- α-cristobalite SiO2(101) with 4.9 single silanols per nm², band of the bend of OH bonded to Si (mixed with the motion of the slab's own bonds; Si-O stretch of OH bonded to Si; 2 modes per cell) at the reacting site before the step O-HfCl3* + H2O → O-HfCl2(OH)* + HCl (earlier: HfCl4 binds at O-H and loses Cl as HCl), 1.6 nm² cell: rev-vdW-DF2 (remark: not checked against measurements; less sure, as it couples to atoms that were held) I<sub>IR</sub> per cell (E ⊥ surface) 130 km/mol